We ran DD-r2SCAN on a Ba substitutional on Zr in m-ZrO2 (μ_tot(q = +1) = 1 μB, μ_tot(q = 0) = 0 μB) (remark: the same atoms are lower as another defect; such values missed their lab check) and found that its effective phonon energy ħΩ in charge state +1, along the +1/0 configuration coordinate is 37 meV, its reorganization energy in charge state 0, from the optimized geometry of charge state +1 is 1.46 eV, its S_HR in charge state 0, from the geometry of charge state +1 is 33, its effective phonon energy ħΩ in charge state 0, along the +1/0 configuration coordinate is 40 meV and its photoluminescence linewidth at 0 K for recombination of a conduction-band electron with the defect in charge state +1 is 0.63 eV.

We ran r2SCAN on a pair made of a N substitutional on O and a Ta substitutional on Hf in baddeleyite-type HfO2 (O site with 4 Hf ligands, mean bond length 2.20 Å, net spin moment 1 μB when the charge is +1 and 0 μB when it is 0, metastable geometry at charge +1) (remark: one charge is never the lowest (negative U); such values missed their lab check) and found that its effective phonon energy ħΩ in charge state +1, along the +1/0 configuration coordinate is 26 meV, its reorganization energy in charge state 0, from the optimized geometry of charge state +1 is 1.17 eV, its S_HR in charge state 0, from the geometry of charge state +1 is 33, its effective phonon energy ħΩ in charge state 0, along the +1/0 configuration coordinate is 30 meV and its photoluminescence linewidth at 0 K for recombination of a conduction-band electron with the defect in charge state +1 is 0.52 eV.